Calculations on GaScO3 [#155] with LDA yield a heat of formation of -3.0 eV per atom.